First-principles data

Al3Zr [I4/mmm], interstitial N next to a vacancy of Al, vacancy on the 4c Al site, D023 structure
functional: r²SCAN + defect scattering theory
remark: not checked against measurements
Tr(Δρ0)/(3c) (c → 0): 28.2 μΩ cm per at.%
specific residual resistivity along the a axis (dilute limit): 16.8 μΩ cm per at.%
c-axis residual resistivity per atomic percent in the dilute limit: 50.9 μΩ cm per at.%

gas-phase dissociation Mg(EtCp)F⁺ → Mg(EtCp)⁺ + F
functional: ωB97M-V//ωB97X-D3(BJ)
remark: not checked against measurements
0 K dissociation energy: 4.09 eV

(101) surface of α-cristobalite SiO2 with 4.9 Q³ silanols/nm², band of the symmetric N-C stretch of CH3 bonded to N (mixed with the rock of CH3 bonded to N; Si-N stretch of N bonded to two C and Si; the higher in wavenumber of 2 such; one mode per cell) at the reacting site after the step O-H* + SiMe2(NMe2)2 → O-SiMe(NMe2)2* + CH4, 1.6 nm² cell
functional: rev-vdW-DF2
remark: not checked against measurements; the product may have lower forms
per-cell infrared absorption intensity for light polarized normal to the surface: 30 km/mol

single adatom of Zr at a step of type A (square microfacet) on Re(0001)
functional: transition-state theory on PBEsol with r²SCAN+rVV10's prefactor
remark: the same calculation in r2SCAN+rVV10 missed its lab check on barriers; only a scale, as the barrier is under 3 kT
k_terrace per path for hopping (T = 250 °C): 1.1e+11 s⁻¹
k_terrace per path for hopping (T = 400 °C): 2.1e+11 s⁻¹

InGaAs2, recoiling Ga atom, CuAu-ordered zinc blende structure, bonded to 4 As, 144-atom cell at 0 K, kicked along [0.33 -1 -0.5], 25° from pointing at a bonded neighbour, on a line that passes 1.0 Å from the As atom 2.3 Å ahead
functional: r²SCAN molecular dynamics
largest single-atom E_kin excluding the struck atom, following a recoil of 6.91 eV: 3.0 eV
largest single-atom E_kin excluding the struck atom, following a recoil of 8.29 eV: 3.7 eV
largest single-atom E_kin excluding the struck atom, following a recoil of 9.95 eV: 4.4 eV
largest single-atom E_kin excluding the struck atom, following a recoil of 10.9 eV: 4.8 eV
largest single-atom E_kin excluding the struck atom, following a recoil of 11.9 eV: 5.2 eV
largest single-atom E_kin excluding the struck atom, following a recoil of 14.3 eV: 6.2 eV

wurtzite AlN, Ti on the Al site, net spin 0 μB at charge +1 and 1 μB at charge 0
functional: r2SCAN meta-GGA
remark: such values missed their lab check
energy released on relaxing charge state +1 from the equilibrium geometry of charge state 0 to its own: 0.80 eV
Huang–Rhys S of the final charge state +1 after a vertical transition at the geometry of charge state 0: 10
1D effective phonon energy ħΩ, charge +1, +1/0 CCD: 72 meV
energy released on relaxing charge state 0 from the equilibrium geometry of charge state +1 to its own: 0.79 eV
Huang–Rhys S of the final charge state 0 after a vertical transition at the geometry of charge state +1: 11
1D effective phonon energy ħΩ, charge 0, +1/0 CCD: 67 meV

loss of a C atom from CHC* to the Ir(100) surface, leaving CH* + C*
functional: rev-vdW-DF2
breaking C–C bond length in the transition state: 1.95 Å
abs(ν_imag) at the TS, rigid slab: 419 cm-1
net charge on the adsorbate at the saddle point (Bader partitioning): -0.66 e
zero-point energy correction to the forward activation energy: -0.07 eV

m-HfO2, pair made of Sr on the Hf site and an O vacancy, on the O site with 3 Hf neighbours at a mean 2.08 Å, net spin 1 μB at charge -1 and 0 μB at charge -2
functional: HSE06 hybrid DFT
remark: such energies were too low in their lab check
vertical defect-to-conduction-band transition energy, initial charge -2: 1.78 eV

one additional N atom incorporated in an amorphous W36Si14N50 matrix, in one cell, at the most stable site, with nearby atoms Si 1.69, W 1.87, W 2.17 Å away
functional: r2SCAN meta-GGA
remark: a learned potential made the glass
Bader effective charge of N: -1.68 e
approximate partial molar volume of nitrogen (per atom): 5.8 Å^3
greatest distance moved by a host atom (one of the silicon atoms): 0.35 Å

H interstitial in amorphous In-Ga-Zn-O (In:Ga:Zn = 10:1:1), Fermi level at the conduction band minimum, against ½H2
functional: HSE06 (relaxed in HSE06)
remark: a learned potential made the glass; not checked against measurements
formation energy standard deviation across sites (charge -1, -1 state restricted to the hydride): 0.43 eV

initially bare tetragonal SrTiO3(001), TiO2-ended, after replacing 7.4 O per nm² by 2 F each, removal of one surface atom as TiF4(g), 1.21 nm² cell
functional: HSE06//r²SCAN+rVV10
remark: not checked against measurements; a rebuilt layer, which a real surface needn't reach; an upper bound; the slab may be too thin
removal energy at the easiest site found, with any ligands taken from the surface: 4.30 eV

surface step ScBr3* + H* → ScBr2* + HBr* on the Sc/Si-terminated (010) surface of ScSi, indexed with axes c < a < b
functional: RPBE//rev-vdW-DF2
remark: this method puts whole depositions too far uphill
energy of reaction with all species adsorbed separately: 2.99 eV